DFT results

PBEsol predicts that a neutral Ta vacancy in TaWMo (space group I4mm) (27-atom cell) has a density of states within about 0.4 eV of the Fermi energy of 0.641 states/eV per atom.

PBEsol predicts that the (001) surface of AlTaO4 (space group C2/m) (12.3 Å film) has a conduction band minimum below the vacuum level of 3.05 eV.

PBE predicts that Pd<sub>3</sub>MgN<sub>3</sub>F<sub>3</sub> (space group Pm) has an average distance between each Pd atom and its closest neighbour of 1.910 angstrom.

LDA gives the (110) surface of Mo (space group Im-3m) (11.0 Å film) a surface energy γ of 3.30 J/m². Experiment gives Mo (Im-3m) a mean surface energy of 2.6 J/m².